DFT results

| Compound | Symmetry | Functional | Remark | net magnetization [μB/atom] |
|---|---|---|---|---|
| Cs6Li5AlAs2Te2Se2 | Ibam | r2SCAN+rVV10 | - | 0.00 |
| NaPtGa2 | R-3m | r2SCAN | - | 0.00 |
| CeAl4 | I4/mmm | PBEsol | the magnetic order is undecided | 0.00 |
| Lu2ZnSe4 | Pnma | r2SCAN | - | 0.00 |
| Ag32BiO16N15S8 | P1 | r2SCANh | - | 0.00 |
| Ga8Si48Te7 | R3m | r2SCAN+D4 | - | 0.00 |
| K3GdSc2O6 | C2/m | r2SCAN | the magnetic order is undecided | 0.58 |
| Ba2HgO3 | Imm2 | r2SCAN | - | 0.00 |